DFT results

compound & system & functional & ∫(ρ↑ − ρ↓) dV over the atom's Voronoi cell [electrons] \\
\hline
monoclinic hafnium(IV) oxide & complex of fluorine at an interstitial site and a niobium substitutional on hafnium (F_i–Nb_Hf), charge -1, spin 1/2, about C1 symmetry, nucleus: Hf with 7 O at 2.04 to 2.26 Å, 3.44 Å from the atom with the most spin & PBEsol on HSE06 geometries & 0.008 \\
4H-carborundum & complex of nitrogen at an interstitial site and a titanium substitutional on silicon (N_i–Ti_Si), 4H polytype, charge 0, spin 1/2, on the quasi-cubic site of Si, about Cs symmetry, nucleus: N with 1 C at 1.34 Å, 1 Si at 1.67 Å and 1 Ti at 1.92 Å, part of the defect and with the most spin & r2SCAN on HSE06 geometries & 0.474 \\